DFT results

With MS1, we obtain for TaGe (No. 225) a D(E) averaged from about 0.2 eV below to about 0.2 eV above E_F of 0.605 states/eV per atom and a mean carrier speed at the Fermi energy of 6.148 10⁵ m/s.